With PBE+D3(BJ), we obtain for Al1 Ga1 N2 (Pmn2<sub>1</sub>) a theoretical E<sub>g</sub> of 2.88 eV.